Q: What does SevenNet-l3i5 (machine-learned potential) give for Y2ZnGa (No. 71)?
A: The highest zone-centre vibration of the computed cell is 155.5 cm⁻¹.

Q: What does MACE-MPA-0 (machine-learned potential) give for YMnRuP2 (No. 119)?
A: The highest zone-centre vibration of the computed cell is 326.6 cm⁻¹.

Q: What does PET-OMAD-S (machine-learned potential) give for ordered BeSe0.75S0.25 (No. 38)?
A: The highest zone-centre vibration of the computed cell is 583.6 cm⁻¹ and the energy of mixing from BeS and BeSe in the P42/mnm structure is 10.22 meV/atom.

Task: estimate the PET-OMAD-S (machine-learned potential) result for YGa2 (No. 194) (on the lattice of CaGa2).
Answer: highest zone-centre vibration of the computed cell 212.9 cm⁻¹

Q: What does GGA-PBEsol give for Zr2Rh2BiSb (No. 115)?
A: The highest zone-centre vibration of the computed cell is 218.8 cm⁻¹ and the energy of mixing from ZrRhSb and ZrRhBi in the F-43m structure is 2.078 meV/atom.

Task: estimate the GGA-PBEsol result for NaLiClBr (Pmm2).
Answer: highest zone-centre vibration of the computed cell 325.2 cm⁻¹ and energy of mixing from Li2ClBr and Na2ClBr in the P-4m2 structure 10.14 meV/atom

Task: estimate the HSE result for ordered Sc0.75Al0.25N (No. 38).
Answer: highest zone-centre vibration of the computed cell 735.9 cm⁻¹

Task: estimate the r²SCAN result for SrAg3Al2 (No. 191).
Answer: highest zone-centre vibration of the computed cell 284.7 cm⁻¹

Q: What does r²SCAN give for FrRb3Se2 (No. 115)?
A: The highest zone-centre vibration of the computed cell is 107.1 cm⁻¹.

Task: estimate the PET-OMat-S (machine-learned potential) result for Cu2CdGeSeSTe2 (No. 8).
Answer: highest zone-centre vibration of the computed cell 292.0 cm⁻¹ and energy of mixing from Cu2CdGeSe2Te2 and Cu2CdGeS2Te2 in the Fmm2 structure -1.374 meV/atom

Task: estimate the PET-OMat-S (machine-learned potential) result for cubic perovskite PbMoO3 (No. 221).
Answer: highest zone-centre vibration of the computed cell 734.5 cm⁻¹

Task: estimate the r²SCAN result for AlB2-type lutetium diboride (remark: doubtful).
Answer: highest zone-centre vibration of the computed cell 722.1 cm⁻¹